With r2SCAN+rVV10, we obtain for H2 adsorbed on a full inhibitor layer of (dimethylamino)trimethylsilane (bound by SiMe3(NMe2) + H* → SiC3H9* + C2H7N; 2.8 per nm²) on amorphous SiO2 with 4.1 OH per nm² (1.45 nm² cell) (remark: this method missed its lab check on layers' densities and losses; one patch of a glass that a learned potential made; the slab has a lower form) a molecular E_ads, negative for exothermic adsorption of -0.03 eV.